formula & symmetry & method & mean atomic volume [A^3/atom] \\
\hline
Pd$_{3}$Pt$_{4}$Ti & #139 & r²SCAN & 15.0 \\
Al$_{2}$BiSb$_{2}$ & #156 & r²SCAN & 31.0 \\
Bi$_{2}$F$_{9}$O$_{6}$Y$_{5}$ & #8 & r²SCAN & 13.6 \\
Cu$_{2}$HgS$_{4}$Si & #121 & HSE06 & 19.5 \\
Ba2Mg12Ge7 & P-6 & HSE06 & 22.4 \\
Be$_{5}$Mg$_{6}$O$_{24}$Si$_{6}$Zn & #1 & r²SCAN & 10.8 \\
Mo$_{4}$N$_{8}$Zn$_{2}$Zr & #10 & r²SCAN & 10.5 \\
C$_{2}$MnN$_{2}$Si$_{3}$ & #115 & r²SCAN & 10.4 \\
Mn$_{4}$O$_{15}$Sr$_{7}$ & #139 & r2SCAN+U & 12.5 \\
calcium peroxide & #136 & r²SCAN & 12.9 \\
Ti3GeC2 & P63/mmc & r²SCAN & 12.3 \\
AlAsCdTe & #160 & HSE06 & 28.3 \\
As$_{2}$Ga$_{2}$O$_{9}$Rb$_{2}$ & #2 & r²SCAN & 16.7 \\
As$_{5}$Si$_{7}$ & #10 & r²SCAN & 24.9 \\
AlHf$_{2}$Ta & #63 & r²SCAN & 19.2 \\
FeP$_{3}$Ru$_{2}$Ti$_{3}$ & #38 & r2SCAN+rVV10 & 13.2 \\